Relaxed structures from a DFT study of Fe on Si's site at the C core of the 90° Shockley partial in SiC (F-43m)

They can include metastable forms and reference structures, such as a clean host or a free molecule. Learned potentials proposed many of the starting structures, and made any amorphous part.

The defect in the dipole's cell (C288FeSi287, charge -2, net moment 2 μB), relaxed in r2SCAN:
576
Lattice="15.0888 -15.1411 0.0158 16.9147 15.1411 -0.0209 0 0 12.3218" pbc="T T T"
C 15.711 -12.927 0.02
Si 17.457 -12.288 0.018
C 12.062 -10.407 0.017
C 17.395 -10.402 0.011
Si 13.838 -9.778 0.015
C 8.448 -7.871 0.019
C 13.826 -7.88 0.009
Si 15.608 -7.255 0.007
Si 10.244 -7.235 0.008
C 15.642 -5.365 0.004
Si 22.675 -4.818 0.01
Si 6.6 -4.694 0.015
Si 12.09 -4.711 0.003
C 22.69 -2.974 0.001
C 27.815 -2.888 0.024
C 6.524 -2.802 0.01
Si 2.871 -2.196 0.019
Si 14.034 -2.195 0.001
C 2.618 -0.309 0.041
C 14.294 -0.312 0.001
Si 0.808 0.321 0.018
Si 27.493 0.274 0.022
Si 6.052 0.36 0.021
C 16.284 2.212 -0.005
C 27.271 2.181 0.016
Si 18.095 2.836 -0.007
Si 29.038 2.828 0.006
Si 12.828 2.902 -0.003
C 18.16 4.73 -0.002
C 23.564 4.689 0.014
C 12.869 4.768 0.001
Si 19.964 5.344 0.004
Si 25.363 5.335 0.013
Si 14.633 5.383 -0.001
C 9.339 7.24 -0.009
C 19.971 7.249 0.003
C 14.636 7.26 0.003
Si 11.1 7.865 0.012
Si 16.401 7.891 0
Si 21.761 7.884 0.008
C 11.07 9.724 0.033
C 16.36 9.778 0
C 21.732 9.79 0
Si 12.809 10.384 0.01
Si 18.124 10.409 -0.002
C 18.028 12.298 -0.005
Si 14.444 12.927 -0.001
Si 24.422 -2.343 0.101
Si 10.915 0.503 0.137
Si 23.599 2.734 0.078
C 24.486 -0.513 0.197
Si 8.816 0.506 1.167
C 20.033 -10.371 1.531
C 16.489 -7.889 1.547
C 21.776 -7.888 1.534
Si 18.258 -7.258 1.543
Si 23.547 -7.289 1.546
C 18.281 -5.382 1.541
C 12.968 -5.345 1.548
Si 20.056 -4.769 1.54
Si 9.367 -4.658 1.511
Si 14.772 -4.726 1.546
C 20.123 -2.901 1.533
C 14.877 -2.835 1.545
C 9.409 -2.729 1.45
Si 21.901 -2.312 1.548
Si 16.698 -2.204 1.535
Si 11.338 -2.148 1.526
C 22.155 -0.479 1.508
C 26.761 -0.421 1.542
C 16.938 -0.32 1.522
Si 18.783 0.3 1.495
Si 30.167 0.312 1.54
C 3.264 2.227 1.54
C 13.651 2.222 1.537
C 18.975 2.192 1.522
C 8.452 2.319 1.466
Si 20.829 2.78 1.527
Si 4.984 2.901 1.52
Si 10.204 2.949 1.523
Si 15.432 2.851 1.536
C 15.499 4.739 1.538
C 20.861 4.698 1.537
C 26.28 4.705 1.546
C 10.223 4.796 1.535
Si 6.699 5.4 1.506
Si 11.991 5.389 1.539
Si 17.282 5.367 1.537
C 11.988 7.25 1.548
C 17.292 7.26 1.54
C 22.673 7.251 1.548
Si 13.745 7.885 1.543
Si 19.075 7.888 1.54
C 13.707 9.76 1.546
C 19.041 9.786 1.539
Si 15.454 10.406 1.54
Si 20.82 10.429 1.539
C 15.363 12.289 1.534
Si 17.101 12.934 1.533
C 16.892 14.824 1.532
C 13.056 -12.93 1.562
Si 14.812 -12.297 1.561
C 14.742 -10.405 1.555
Si 11.143 -9.787 1.559
Si 16.506 -9.774 1.551
C 11.142 -7.868 1.551
Si 7.548 -7.231 1.562
Si 12.934 -7.246 1.551
C 23.536 -5.448 1.551
C 7.551 -5.292 1.55
Si 25.277 -4.796 1.603
C 3.824 -2.813 1.562
Si 26.929 -2.243 1.582
Si 5.608 -2.145 1.573
C 5.339 -0.257 1.618
C 11.757 -0.297 1.588
Si 3.481 0.342 1.571
Si 13.502 0.331 1.556
C 24.497 2.18 1.608
Si 26.284 2.752 1.567
Si 22.675 5.313 1.563
C 25.226 -2.94 1.665
Fe 24.126 0.079 1.848
C 9.093 -0.275 2.894
Si 8.6 -2.102 3.023
Si 21.4 0.24 3.008
Si 27.491 0.287 3.042
Si 7.581 2.947 3.015
C 7.583 4.799 3.041
C 15.719 -12.926 3.101
Si 17.466 -12.288 3.1
C 12.066 -10.406 3.098
C 17.398 -10.404 3.091
Si 13.84 -9.777 3.094
Si 19.152 -9.763 3.082
C 8.447 -7.875 3.1
C 13.828 -7.881 3.09
C 19.132 -7.894 3.082
Si 15.609 -7.255 3.087
Si 20.896 -7.277 3.077
Si 10.239 -7.227 3.087
C 15.643 -5.366 3.084
C 20.899 -5.426 3.081
C 10.257 -5.296 3.074
Si 22.668 -4.842 3.088
Si 12.08 -4.7 3.088
Si 17.429 -4.737 3.081
Si 6.652 -4.637 3.096
C 22.659 -3.03 3.09
C 17.527 -2.853 3.077
C 27.843 -2.895 3.106
C 12.163 -2.801 3.096
C 6.646 -2.667 3.096
Si 2.864 -2.198 3.096
Si 14.023 -2.189 3.088
Si 19.323 -2.228 3.07
C 2.628 -0.307 3.096
C 14.295 -0.306 3.107
C 19.553 -0.346 3.051
C 29.355 -0.322 3.085
Si 0.824 0.322 3.086
Si 10.866 0.349 3.09
Si 16.108 0.323 3.078
C 21.691 2.137 3.079
C 11.018 2.239 3.058
C 16.29 2.212 3.072
C 27.278 2.189 3.094
C 5.826 2.35 3.072
Si 23.593 2.694 3.124
Si 18.101 2.834 3.064
Si 29.043 2.831 3.081
Si 12.794 2.859 3.072
C 12.849 4.739 3.078
C 18.165 4.733 3.073
C 23.562 4.672 3.122
Si 19.97 5.348 3.074
Si 25.361 5.327 3.085
Si 9.346 5.403 3.07
Si 14.622 5.368 3.077
C 14.628 7.249 3.081
C 9.34 7.252 3.076
C 19.981 7.261 3.078
Si 11.104 7.865 3.089
Si 16.397 7.886 3.079
Si 21.777 7.9 3.083
C 11.083 9.717 3.106
C 16.358 9.773 3.079
C 21.763 9.83 3.078
Si 12.82 10.38 3.091
Si 18.121 10.407 3.078
C 18.024 12.296 3.073
Si 14.46 12.931 3.076
Si 24.323 -2.274 3.25
Si 6.015 0.499 3.22
C 23.759 -0.561 3.917
Si 8.108 0.511 4.253
C 22.246 -0.513 4.461
C 13.057 -12.929 4.647
Si 14.816 -12.297 4.643
C 14.743 -10.405 4.636
C 20.033 -10.366 4.632
Si 11.153 -9.778 4.635
Si 16.507 -9.774 4.632
C 11.143 -7.866 4.628
C 16.49 -7.888 4.628
C 21.78 -7.884 4.618
Si 18.259 -7.257 4.622
Si 23.55 -7.281 4.632
Si 7.545 -7.232 4.637
Si 12.936 -7.246 4.628
C 18.282 -5.383 4.622
C 23.546 -5.433 4.637
C 7.549 -5.297 4.636
C 12.97 -5.349 4.623
Si 20.056 -4.772 4.617
Si 9.363 -4.661 4.625
Si 14.773 -4.729 4.623
C 20.118 -2.908 4.618
C 3.807 -2.832 4.63
C 14.879 -2.84 4.622
C 9.401 -2.731 4.621
Si 21.889 -2.335 4.61
Si 26.958 -2.262 4.632
Si 16.694 -2.205 4.615
Si 5.574 -2.146 4.633
C 26.751 -0.373 4.589
C 16.932 -0.32 4.614
Si 13.438 0.342 4.644
Si 18.744 0.308 4.586
Si 30.191 0.315 4.613
C 3.258 2.228 4.63
C 13.639 2.224 4.617
C 18.958 2.2 4.606
C 8.442 2.32 4.55
Si 15.43 2.848 4.611
Si 20.8 2.804 4.598
Si 26.352 2.808 4.642
Si 4.981 2.908 4.624
Si 10.198 2.903 4.596
C 15.496 4.737 4.616
C 20.849 4.713 4.618
C 26.288 4.72 4.628
C 10.219 4.767 4.605
Si 22.661 5.329 4.632
Si 6.702 5.4 4.593
Si 11.986 5.378 4.619
Si 17.282 5.363 4.614
C 11.986 7.243 4.627
C 17.291 7.255 4.618
C 22.667 7.259 4.628
Si 13.747 7.876 4.623
Si 19.073 7.883 4.618
C 13.713 9.747 4.625
C 19.037 9.779 4.617
Si 15.459 10.401 4.62
Si 20.814 10.42 4.617
C 15.372 12.286 4.617
Si 17.111 12.933 4.617
C 16.919 14.826 4.615
Si 25.3 -4.809 4.664
C 25.282 -2.969 4.704
Si 11.294 -2.151 4.651
C 5.165 -0.283 4.688
C 11.575 -0.267 4.693
Si 3.42 0.333 4.656
C 24.579 2.145 4.734
Si 24.986 0.254 4.965
C 7.827 -0.283 5.963
Si 21.47 0.247 6.034
Si 19.325 -2.224 6.144
Si 8.318 -2.137 6.096
C 19.599 -0.342 6.1
Si 16.094 0.323 6.146
Si 27.564 0.263 6.119
C 21.688 2.153 6.127
C 5.878 2.255 6.148
Si 18.091 2.838 6.146
Si 7.591 2.933 6.103
C 7.582 4.787 6.127
Si 9.348 5.387 6.144
C 15.719 -12.925 6.186
Si 17.463 -12.285 6.181
C 12.059 -10.41 6.18
C 17.4 -10.398 6.173
Si 13.838 -9.778 6.176
Si 19.151 -9.744 6.164
C 8.444 -7.877 6.18
C 13.824 -7.881 6.171
C 19.139 -7.873 6.163
Si 15.608 -7.255 6.168
Si 20.909 -7.255 6.158
Si 10.24 -7.239 6.167
C 15.641 -5.364 6.165
C 20.927 -5.387 6.161
C 10.27 -5.324 6.153
Si 22.703 -4.785 6.173
Si 6.6 -4.694 6.175
Si 12.088 -4.714 6.163
Si 17.429 -4.736 6.16
C 22.754 -2.908 6.172
C 27.844 -2.911 6.176
C 6.524 -2.802 6.171
C 12.191 -2.821 6.161
C 17.526 -2.849 6.158
Si 2.874 -2.197 6.182
Si 14.03 -2.196 6.161
C 2.627 -0.309 6.208
C 14.291 -0.312 6.161
C 29.37 -0.335 6.156
Si 0.824 0.322 6.188
Si 6.052 0.36 6.183
C 16.282 2.212 6.153
C 27.278 2.163 6.184
C 11.075 2.347 6.151
Si 23.551 2.754 6.2
Si 29.048 2.83 6.17
Si 12.829 2.902 6.156
C 18.158 4.732 6.156
C 23.551 4.686 6.181
C 12.87 4.767 6.16
Si 19.96 5.347 6.157
Si 25.354 5.33 6.164
Si 14.633 5.381 6.159
C 9.342 7.238 6.152
C 14.636 7.258 6.164
C 19.969 7.25 6.161
Si 11.104 7.858 6.17
Si 16.402 7.889 6.16
Si 21.759 7.885 6.164
C 11.08 9.715 6.192
C 16.362 9.775 6.162
C 21.731 9.79 6.16
Si 12.823 10.364 6.165
Si 18.126 10.407 6.16
C 18.032 12.296 6.159
Si 14.467 12.912 6.157
Si 24.525 -2.304 6.288
Si 10.916 0.502 6.298
C 25.078 -0.493 6.777
Si 8.817 0.505 7.327
C 26.592 -0.487 7.523
C 9.409 -2.73 7.611
C 22.137 -0.385 7.618
C 8.453 2.318 7.627
C 13.06 -12.933 7.725
Si 14.817 -12.296 7.724
C 14.742 -10.405 7.716
C 20.034 -10.37 7.693
Si 11.131 -9.805 7.719
Si 16.508 -9.772 7.712
C 11.13 -7.883 7.712
C 16.492 -7.886 7.707
C 21.777 -7.888 7.695
Si 12.928 -7.254 7.711
Si 18.262 -7.252 7.703
Si 23.548 -7.296 7.704
Si 7.545 -7.23 7.721
C 23.541 -5.454 7.709
C 12.963 -5.351 7.709
C 18.288 -5.372 7.7
C 7.549 -5.293 7.711
Si 20.065 -4.755 7.698
Si 9.366 -4.66 7.672
Si 14.769 -4.729 7.706
C 20.139 -2.875 7.689
C 3.825 -2.814 7.724
C 14.872 -2.836 7.707
Si 21.917 -2.275 7.692
Si 26.957 -2.325 7.723
Si 16.69 -2.205 7.696
Si 5.609 -2.145 7.735
Si 11.337 -2.149 7.688
C 11.757 -0.297 7.749
C 16.925 -0.319 7.686
Si 3.485 0.342 7.737
Si 13.502 0.33 7.718
Si 18.751 0.308 7.655
Si 30.171 0.312 7.7
C 3.266 2.228 7.703
C 13.651 2.222 7.699
C 18.962 2.197 7.684
Si 26.268 2.723 7.716
Si 20.803 2.798 7.684
Si 4.986 2.902 7.682
Si 10.204 2.947 7.684
Si 15.433 2.851 7.698
C 15.499 4.739 7.7
C 20.85 4.708 7.699
C 26.246 4.67 7.704
C 10.223 4.793 7.695
Si 22.659 5.329 7.719
Si 6.7 5.4 7.667
Si 11.993 5.384 7.7
Si 17.282 5.366 7.699
C 11.989 7.244 7.709
C 17.292 7.258 7.702
C 22.668 7.257 7.708
Si 13.747 7.879 7.706
Si 19.075 7.886 7.702
C 13.71 9.754 7.711
C 19.041 9.785 7.702
Si 15.458 10.399 7.704
Si 20.82 10.429 7.7
C 15.367 12.283 7.7
Si 17.105 12.93 7.698
C 16.891 14.822 7.698
Si 25.289 -4.836 7.767
C 25.258 -3 7.84
C 5.341 -0.257 7.781
C 24.377 2.114 7.794
Si 23.889 0.233 7.972
C 9.093 -0.275 9.055
Si 19.151 -9.763 9.243
C 13.824 -7.886 9.25
C 19.131 -7.893 9.242
Si 15.607 -7.257 9.247
Si 20.895 -7.278 9.237
Si 10.236 -7.23 9.249
C 15.642 -5.367 9.244
C 20.898 -5.425 9.237
C 10.256 -5.299 9.234
Si 22.666 -4.853 9.239
Si 12.079 -4.702 9.249
Si 17.428 -4.736 9.24
C 22.665 -3.033 9.225
C 17.527 -2.85 9.235
Si 19.32 -2.227 9.228
Si 8.6 -2.102 9.185
C 19.538 -0.339 9.209
C 29.276 -0.333 9.202
Si 0.82 0.322 9.25
Si 16.106 0.323 9.246
Si 21.34 0.258 9.165
Si 27.396 0.265 9.169
C 11.018 2.238 9.219
C 16.29 2.212 9.237
C 21.662 2.152 9.247
C 27.248 2.168 9.235
C 5.827 2.349 9.233
Si 18.098 2.836 9.233
Si 29.033 2.819 9.235
Si 7.582 2.945 9.176
Si 12.795 2.858 9.234
C 12.849 4.738 9.24
C 18.164 4.733 9.238
C 7.583 4.797 9.201
Si 19.967 5.349 9.243
Si 9.346 5.398 9.23
Si 14.622 5.367 9.241
C 9.339 7.246 9.236
C 14.628 7.249 9.245
C 19.98 7.261 9.242
Si 16.397 7.884 9.243
Si 21.774 7.903 9.246
C 16.357 9.772 9.244
C 21.762 9.83 9.24
Si 18.121 10.406 9.241
C 18.023 12.295 9.238
Si 14.452 12.92 9.235
C 15.72 -12.926 9.262
Si 17.466 -12.288 9.261
C 12.054 -10.419 9.256
C 17.398 -10.404 9.252
Si 13.834 -9.783 9.254
C 8.444 -7.878 9.259
Si 6.652 -4.637 9.258
C 27.833 -2.895 9.278
C 12.162 -2.803 9.257
C 6.646 -2.668 9.257
Si 2.864 -2.199 9.259
Si 14.022 -2.189 9.25
C 2.625 -0.308 9.259
C 14.294 -0.306 9.271
Si 10.866 0.349 9.252
Si 23.537 2.768 9.324
C 23.547 4.693 9.277
Si 25.355 5.329 9.25
Si 11.107 7.85 9.254
C 11.085 9.696 9.276
Si 12.817 10.369 9.258
Si 24.348 -2.35 9.376
Si 6.017 0.499 9.383
C 23.828 -0.517 9.746
Si 8.109 0.51 10.414
C 22.308 -0.526 10.529
C 8.442 2.319 10.712
C 13.042 -12.933 10.797
Si 14.807 -12.302 10.799
C 14.738 -10.409 10.795
C 20.031 -10.369 10.792
Si 11.152 -9.78 10.799
Si 16.504 -9.777 10.792
C 11.142 -7.868 10.788
C 16.487 -7.89 10.787
C 21.775 -7.89 10.777
Si 18.257 -7.259 10.782
Si 23.545 -7.29 10.79
Si 7.546 -7.231 10.801
Si 12.935 -7.247 10.789
C 18.28 -5.382 10.78
C 23.534 -5.445 10.792
C 7.55 -5.296 10.797
C 12.97 -5.349 10.784
Si 20.054 -4.775 10.777
Si 25.288 -4.825 10.825
Si 9.364 -4.661 10.787
Si 14.774 -4.729 10.784
C 20.121 -2.903 10.767
C 3.807 -2.832 10.792
C 14.882 -2.84 10.782
C 9.402 -2.731 10.782
Si 21.897 -2.35 10.752
Si 26.923 -2.255 10.811
Si 11.294 -2.151 10.812
Si 16.698 -2.205 10.779
Si 5.573 -2.146 10.795
C 26.7 -0.363 10.759
C 5.165 -0.283 10.848
C 16.94 -0.32 10.779
Si 3.419 0.333 10.816
Si 13.438 0.342 10.807
Si 18.755 0.307 10.767
Si 30.137 0.311 10.765
C 3.257 2.227 10.79
C 13.639 2.224 10.779
C 18.96 2.199 10.776
C 24.557 2.166 10.846
Si 15.43 2.848 10.776
Si 20.801 2.799 10.789
Si 26.342 2.81 10.804
Si 4.98 2.906 10.785
Si 10.198 2.903 10.758
C 15.496 4.737 10.78
C 20.85 4.71 10.787
C 26.285 4.72 10.786
C 10.218 4.767 10.767
Si 22.66 5.338 10.81
Si 6.7 5.395 10.752
Si 11.986 5.376 10.783
Si 17.282 5.363 10.779
C 11.985 7.239 10.793
C 17.291 7.255 10.781
C 22.667 7.263 10.789
Si 13.744 7.878 10.788
Si 19.073 7.882 10.783
C 13.707 9.752 10.794
C 19.037 9.778 10.779
Si 15.454 10.404 10.784
Si 20.814 10.42 10.779
C 15.36 12.291 10.779
Si 17.1 12.934 10.776
C 16.886 14.825 10.762
C 25.247 -2.983 10.861
C 11.575 -0.267 10.855
Si 24.906 0.287 10.961
C 7.827 -0.283 12.125
Si 21.586 0.223 12.235
Si 19.146 -9.75 12.325
C 19.131 -7.882 12.323
Si 20.899 -7.269 12.318
C 20.906 -5.41 12.32
C 10.273 -5.321 12.314
Si 17.429 -4.737 12.322
C 17.532 -2.851 12.317
C 12.194 -2.82 12.322
Si 19.338 -2.227 12.309
Si 8.319 -2.137 12.257
C 19.645 -0.351 12.259
C 29.339 -0.325 12.313
Si 16.1 0.322 12.311
C 21.726 2.133 12.299
C 5.877 2.254 12.309
C 11.075 2.348 12.313
Si 7.591 2.933 12.264
C 7.581 4.787 12.287
Si 9.347 5.389 12.305
